DFT results

With r²SCAN, we obtain for zirconium niobium silicide (ZrNb3Si2) (space group Fmm2) (+2% (010) biaxial strain) a volume per atom of 17.4 A^3/atom. Calculations on ordered Si0.4Ge0.6 (space group R3m) with vdW-DF-C09 yield a calculated lowest direct band-gap energy E_dir of 0.753 eV. With MS-B86bl, we obtain for magnesium gold cobalt carbide (MgAu2CoC) (space group P4/mmm) a net magnetization of 0.31 μB/atom. Calculations on intermetallic ZrCo5 (space group F-43m) with GGA-PBEsol yield a K_0 of 208 GPa. Calculations on intermetallic IrCoGa2 (space group P4/mmm) with WC yield a formation energy from the elements of -0.35 eV atom⁻¹. With PBEsol+DMFT, we obtain for intermetallic Ir8Ni (space group I4/mmm) (5 GPa) a calculated bandgap energy of 0.00 eV. With HSE03, we obtain for intermetallic W3Ir2Ni (space group P4/mmm) a volume per atom of 14.2 A^3/atom. Calculations on C12H12Br12 (space group P-1) with DSH yield a calculated lowest direct band-gap energy E_dir of 6.048 eV. Calculations on LaAu2Sn (space group R-3m) with GGA-PBEsol yield a formation energy from the elements of -0.72 eV atom⁻¹. With HSE06@PBE, we obtain for In2Si2O7 (space group C2/m) (uniaxial strain ∥ [001]: +2%) a calculated lowest direct band-gap energy E_dir of 4.680 eV. Calculations on Li2CuSbS4 (space group Pc) with r²SCAN yield a shortest S nearest-neighbour distance of 2.282 Å and a distance from sulfur to the furthest atom in its first coordination sphere of 2.482 Å. Calculations on FeIrNiGa (space group F-43m) with r²SCAN yield a volume per atom of 12.8 A^3/atom. Calculations on TlPbGeO3F (space group P-6m2) (5 GPa) with HSE yield a calculated lowest direct band-gap energy E_dir of 3.704 eV. With GGA-PBEsol, we obtain for lithium niobium selenide (LiNbSe3) (space group R-3) a lowest ω_opt(Γ) (< 0 if imaginary) of 54.58 1/cm. With GGA-PBEsol, we obtain for intermetallic V4Zn4Co (space group I4/mmm) a volume per atom of 12.8 A^3/atom. Calculations on niobium tin platinum selenide (NbSnPtSe6) (space group R3) (at the lattice parameters of NbSnPtS6) with r2SCAN+rVV10 yield a D(E) averaged from about 0.2 eV below to about 0.2 eV above E_F of 0.466 states/eV per atom. With SevenNet-l3i5+D3(BJ) (machine-learned potential), we obtain for C6N4 (space group P2_1/c) (+0.8% (010) biaxial strain) an elastic strain energy of 0.109 meV/atom and a mean in-plane stress (negative in compression) of 0.141 GPa. Calculations on SrPdZnAs2 (space group I-4m2) with MS2 yield a calculated bandgap energy of 0.00 eV. Calculations on Sn3SeTe2 (space group P-3m1) (uniaxial strain ∥ [0001]: -0.5%) with AM05 (remark: without LO-TO splitting) yield a highest Γ-point phonon frequency of 145 1/cm. With HSE, we obtain for LiAgSn2Te2F2 (space group P-4m2) a formation energy from the elements of -1.08 eV atom⁻¹. Calculations on Ga2SiSe (space group Aem2) with MACE-MPA-0 (machine-learned potential) yield a formation energy from the elements of -0.20 eV atom⁻¹. Calculations on InGeP (space group P3m1) with GGA-PBEsol yield a volume per atom of 20.5 A^3/atom. With r²SCAN, we obtain for Hg3Mg5S7Se (space group P3m1) (-2% (0001) biaxial strain) a volume per atom of 23.8 A^3/atom. Calculations on Bi4SeSTe4 (space group Pm) with OFR2 yield a m_e* of 0.20 m_0. Calculations on intermetallic CaMgNi4 (space group F-43m) with r2SCAN-L yield a volume per atom of 14.1 A^3/atom. With GGA-PBEsol, we obtain for barium strontium ruthenium sulfide (Ba2SrRuS6) (space group I4/m) (3 GPa) a net magnetization of 0.00 μB/atom. With HSE06+D3, we obtain for C6H16Al2Cl4N2 (space group P-1) a calculated bandgap energy of 7.00 eV. Calculations on Sc6SiC (space group P2/m) with OFR2 yield a calculated bandgap energy of 0.00 eV. Calculations on In8Sb2AsP3 (space group Pm) with r²SCAN yield a D(E) averaged from about 0.4 eV below to about 0.4 eV above E_F of 0.320 states/eV per atom, a VRH shear modulus G of 26.42 GPa, a VRH-averaged elastic modulus E of 68.74 GPa, a Poisson's ratio (Voigt–Reuss–Hill average) of 0.301, a polycrystalline longitudinal sound velocity of 3.790 km/s and a transverse wave speed c_T in a polycrystalline solid of 2.023 km/s. With r²SCAN, we obtain for ordered Ge2.5Si2.5C (space group Cm) a formation energy from the elements of 0.34 eV atom⁻¹. With r²SCAN, we obtain for La4SiO8 (space group C2/m) a volume per atom of 16.4 A^3/atom. Calculations on magnesium cadmium zinc selenide (MgCdZn4Se6) (space group P3m1) (uniaxial strain ∥ [1-100]: -2.25%, transverse dimensions constant) with DFT-LDA yield a calculated lowest direct band-gap energy E_dir of 0.687 eV.